First-principles data

Crystal	Symmetry	System	Functional	Remark	Highest phonon wavenumber at q = 0 (without LO–TO splitting) [cm-1]
CdTiSeO6	P312	on the lattice of CdTiTeO6	DFT-PBEsol	without LO-TO splitting	640